First-principles data

Formula & System & Method & Remark & ¹⁷O quadrupole coupling constant (C_Q) [MHz] \\
\hline
non-crystalline InGaZnO₄ & O atom (bonded to 2 In, 1 Ga and 1 Zn; 3.80 Å from the defect) at an O vacancy holding one H (charge -1; as H on metal; the missing O was bonded to 1 In and 3 Zn; nearest metals In at 1.4 Å, Zn at 2.2 Å, Zn at 2.4 Å, Zn at 3.0 Å and In at 3.2 Å) & HSE06 on r2SCAN geometries & such values missed their lab check; a learned potential made the glass; metals trap two of the electrons, and in HSE06 such forms are almost never as stable as charge +1; includes a lasting rearrangement of the glass & 2.46 \\